DFT results

Q: What does RPBE ΔSCF on r2SCAN+rVV10 geometries give for an N atom (bonded to 3 F, and to Mo of the surface) of intact adsorbed NF3 on clean Mo(110) surface (θ = 0.89 nm⁻²) (remark: its lab check passed, but had no case like this; at best metastable, as a reacted form is lower)?
A: The core-level N 1s binding energy (from the Fermi level, calibrated to one measured line) is 404.46 eV.

Task: estimate the RPBE result for (112̄4)/(112̄4) symmetric tilt interface with common [11̄00] axis between two grains of hcp Ru (remark: the same calculation in r2SCAN missed its lab check).
Answer: grain boundary energy 1.826 J/m²

Q: What does r²SCAN give for N on O's site in amorphous In-Zn oxide (In:Zn = 2:1) (charge 0, with N bonded to Zn at 1.99 Å, Zn at 2.00 Å, In at 2.13 Å, In at 2.18 Å) (remark: a learned potential made the glass)?
A: The Bader charge of that N is -1.29 e.

Q: What does transition-state theory on r2SCAN+rVV10 give for one Ne atom on free-standing monolayer 1H-WS2 with two S vacancies, one in each face and as close as they can be (remark: not checked against measurements; bonds of the sheet break open; new bonds form within the sheet; rough, by a factor of ten or more; no tunnelling)?
A: The log10 of the rate of crossing the barrier through the sheet in s⁻¹ (per opening, from the gas at 1 bar, 25 °C) is -106.7, the log10 of the prefactor for crossing the barrier through the sheet in s⁻¹ (per opening, from the gas at 1 bar, 25 °C) is 6.1, the log10 of the rate of crossing the barrier through the sheet in s⁻¹ (per opening, from the gas at 1 bar, 400 °C) is -43.6 and the log10 of the prefactor for crossing the barrier through the sheet in s⁻¹ (per opening, from the gas at 1 bar, 400 °C) is 6.3.